| Crystal | Case | Functional | Remark | ¹⁷O QCC (C_Q) [MHz] |
|---|---|---|---|---|
| non-crystalline In-Ga oxide of metal composition In:Ga = 1:1 | O atom (bonded to 3 Ga at 1.86 to 1.95 Å), melt-quench model no. 2, without defects | HSE06 on r²SCAN geometries | such values missed their lab check; a learned potential made the glass | 6.26 |
| non-crystalline In-Ga oxide of metal composition In:Ga = 2:1 | O atom (bonded to 3 In; 2.92 Å from the defect) at an O vacancy holding one H (charge -1; as H on metal; the missing O was bonded to 2 In and 1 Ga; nearest metals In at 1.4 Å, In at 1.9 Å, Ga at 2.2 Å, In at 3.4 Å and In at 3.4 Å) | LAK on r²SCAN geometries | such values missed their lab check; a learned potential made the glass; metals trap two of the electrons, and in HSE06 such forms are almost never as stable as charge +1 | 2.73 |